Computed values

MgBe2B2O6 (Pnnm) by PBEsol -> me* 1.81 mₑ